Crystal	Case	Method	Remark	NQCC C_Q for ¹⁷O [MHz]
In-Ga-Zn oxide (amorphous, 2:1:3 metal atomic ratio)	O atom (bonded to 2 In and 2 Zn at 1.97 to 2.23 Å), undefected host, quenched structure no. 5	HSE06 on r2SCAN geometries	such values missed their lab check; a learned potential made the glass; the sign means little, as η is near 1	-1.14
In-Ga-Zn oxide (amorphous, 5:1:6 metal atomic ratio)	O atom (bonded to 2 In and 1 Zn; to 1 In, 1 Ga and 1 Zn without the defect; 2.05 Å from the defect) at an O vacancy with one H 3.2 Å away (charge -1; as H on metal; the missing O was bonded to 1 In, 1 Ga and 1 Zn; the metals nearest to the vacant site are In at 1.7 Å, In at 2.0 Å, In at 2.3 Å, Zn at 2.3 Å and Zn at 3.7 Å)	LAK on r2SCAN geometries	such values missed their lab check; a learned potential made the glass; the structure isn't a minimum in HSE06; metals trap two of the electrons, and in HSE06 such forms are almost never as stable as charge +1	3.55